GGA-PBEsol predicts that monoclinic wolframite-type CuWO4 [P2/c] (remark: not the ground state; doubtful: two programs disagree under PBEsol) has a DOS within ~0.4 eV of E_F of 0.325 states/eV per atom and a spin polarisation of the electronic states near the Fermi level of -44.63 %. HSE gives HfSi5Mo2Ru4 [I4/mmm] a DOS within ~0.4 eV of E_F of 0.393 states/eV per atom. PBEsol+SOC gives NbRhPtZn [F222] a DOS within ~0.4 eV of E_F of 0.495 states/eV per atom. GGA-PBEsol predicts that BaGaSi [P-6m2] has a DOS within ~0.4 eV of E_F of 0.495 states/eV per atom, a Γ-point frequency of the computational cell's topmost phonon branch of 351.8 cm^-1 and an energy of mixing ΔE_mix (reference states: BaSi2 and BaGa2, both in space group P-3m1) of -43.45 meV atom⁻¹. GGA-PBEsol gives Fe5CoAl3Si3 [Imm2] a DOS within ~0.4 eV of E_F of 0.657 states/eV per atom, a Hill shear modulus of 140.7 GPa, an isotropic Young's modulus in the Voigt–Reuss–Hill (VRH) scheme of 351.7 GPa, a Γ-point frequency of the computational cell's topmost phonon branch of 413.5 cm^-1, an energy of mixing ΔE_mix (reference states: Co2AlSi and Fe2AlSi, both in space group Fm-3m) of -21.06 meV atom⁻¹ and a VRH Poisson's ratio of 0.249. r²SCAN gives LaZnAl2Ge [Fmm2] a DOS within ~0.4 eV of E_F of 0.437 states/eV per atom and a Γ-point frequency of the computational cell's topmost phonon branch of 299.1 cm^-1. HSE gives HfAgZn2 [Immm] a DOS within ~0.4 eV of E_F of 0.340 states/eV per atom. mBEEF predicts that PtPdSi [P4/nmm] has a DOS within ~0.4 eV of E_F of 0.182 states/eV per atom.